Computed values

Q: What does r2SCAN+rVV10 and r2SCAN give for CuAlCl4 (Pna21) (remark: signs depend on the cell's orientation)?
A: The piezoelectric constant e15 is -0.08 C/m2, the piezoelectric constant e24 is -0.07 C/m2, the piezoelectric constant e31 is -0.08 C/m2, the piezoelectric constant e32 is -0.12 C/m2 and the piezoelectric constant e33 is 0.18 C/m2.

Q: What does r2SCAN give for SrCaLaBiO6 (Pc) (remark: signs depend on the cell's orientation)?
A: The piezoelectric constant e31 is -0.05 C/m2, the piezoelectric constant e32 is -0.21 C/m2, the piezoelectric constant e33 is -0.14 C/m2 and the piezoelectric constant e35 is 0.17 C/m2.

Q: What does r2SCAN+rVV10 and r2SCAN give for Cd2TeS (P-4m2) (remark: signs depend on the cell's orientation)?
A: The piezoelectric constant e15 is 0.17 C/m2 and the piezoelectric constant e31 is 0.19 C/m2.

Q: What does r2SCAN give for ZrMo2O8 (Pmn21) (remark: signs depend on the cell's orientation)?
A: The piezoelectric constant e15 is 0.27 C/m2, the piezoelectric constant e24 is 0.06 C/m2, the piezoelectric constant e31 is 0.50 C/m2, the piezoelectric constant e32 is 0.31 C/m2 and the piezoelectric constant e33 is 0.55 C/m2.

Task: estimate the r2SCAN+U and HSE06 result for Sc2TiVO6 (R3) (remark: signs depend on the cell's orientation).
Answer: piezoelectric constant e11 -0.03 C/m2, piezoelectric constant e14 0.22 C/m2, piezoelectric constant e15 0.10 C/m2, piezoelectric constant e22 0.02 C/m2, piezoelectric constant e31 0.29 C/m2 and piezoelectric constant e33 1.09 C/m2

Task: estimate the r2SCAN result for InGa7N8 (Cm) (remark: signs depend on the cell's orientation).
Answer: piezoelectric constant e11 0.80 C/m2, piezoelectric constant e12 -0.44 C/m2, piezoelectric constant e13 -0.43 C/m2, piezoelectric constant e15 0.01 C/m2, piezoelectric constant e24 0.16 C/m2 and piezoelectric constant e26 -0.30 C/m2

Task: estimate the r2SCAN result for KSbB2O6 (Cc) (remark: signs depend on the cell's orientation).
Answer: piezoelectric constant e31 0.18 C/m2, piezoelectric constant e32 -0.19 C/m2, piezoelectric constant e33 0.28 C/m2 and piezoelectric constant e35 0.16 C/m2

Task: estimate the r2SCAN and HSE06 result for SrVTeO6 (P312) (remark: signs depend on the cell's orientation).
Answer: piezoelectric constant e14 0.06 C/m2 and piezoelectric constant e22 0.18 C/m2

Task: estimate the r2SCAN result for Ca3La3(BO3)5 (P63mc) (remark: signs depend on the cell's orientation).
Answer: piezoelectric constant e15 0.05 C/m2, piezoelectric constant e31 0.08 C/m2 and piezoelectric constant e33 -0.02 C/m2

Q: What does r2SCAN+rVV10 and r2SCAN give for GeSbP (Pm) (remark: signs depend on the cell's orientation)?
A: The piezoelectric constant e31 is 0.03 C/m2, the piezoelectric constant e32 is -0.11 C/m2, the piezoelectric constant e33 is 0.57 C/m2 and the piezoelectric constant e35 is -0.01 C/m2.

Task: estimate the r2SCAN+U and HSE06 result for NiAlW2O8 (P1) (remark: signs depend on the cell's orientation).
Answer: piezoelectric constant e21 0.18 C/m2, piezoelectric constant e22 -0.47 C/m2, piezoelectric constant e23 -0.31 C/m2, piezoelectric constant e24 0.16 C/m2, piezoelectric constant e25 -0.12 C/m2 and piezoelectric constant e26 0.14 C/m2

Q: What does r2SCAN+U and HSE06 give for NiCoV4O12 (P1) (remark: signs depend on the cell's orientation)?
A: The piezoelectric constant e31 is 0.01 C/m2, the piezoelectric constant e32 is 0.00 C/m2, the piezoelectric constant e33 is -0.01 C/m2, the piezoelectric constant e34 is 0.00 C/m2, the piezoelectric constant e35 is 0.01 C/m2 and the piezoelectric constant e36 is 0.00 C/m2.